First-principles data

crystal & symmetry & method & cell volume per atom [Å³ per atom] \\
\hline
tetragonal ferrous chromate & No. 82 & r²SCAN+U & 18.6 \\
trigonal Sc$_3$SeI$_7$ & No. 156 & r²SCAN+rVV10 & 35.2 \\